First-principles data

crystal  space group  system  theory  remark  result
Mg3InGe8  R-3m  -  MACE-MPA-0 (machine-learned potential)  -  isotropic shear modulus μ (Hill approximation) 16.62 GPa; polycrystalline Young's modulus (Hill) 44.56 GPa; stiffness matrix element C11 71.66 GPa; stiffness matrix element C12 30.86 GPa; stiffness matrix element C13 35.35 GPa; stiffness matrix element C33 74.19 GPa
PtSr<sub>2</sub>H<sub>4</sub>  #139  -1% biaxial strain parallel to (001)  PBEsol  without LO-TO splitting  highest optical phonon frequency at Γ 1992 1/cm
Zr<sub>2</sub>GeAsTe<sub>2</sub>  #115  -  HSE06+D3(BJ)  -  volume per atom 20.6 Å³ per atom
Sr5MgS6  C2/m  +1.2% uniaxial strain along [010]  PET-OMat-S (machine-learned potential)  -  energy relative to the unstrained structure 0.846 meV/atom; σ (uniaxial, tension positive) 0.858 GPa
Al<sub>2</sub>RbCsS<sub>4</sub>  #5  -1% axial strain in the [010] direction  MS0  -  computed band-gap energy 4.21 eV
Pt<sub>2</sub>ScYMg  #119  +1.5% biaxial strain parallel to (001)  r²SCAN  -  out-of-plane strain normal to (001) -1.348 %
AuAgCl6  P312  +3.38% shear strain between [0001] and [1-100]  SCAN+rVV10  -  energy relative to the unstrained structure 0.866 meV/atom; shear stress 0.344 GPa
InAuPd<sub>2</sub>  #123  -  rev-vdW-DF2  -  lowest zone-centre optic mode frequency (negative when imaginary) 95.78 1/cm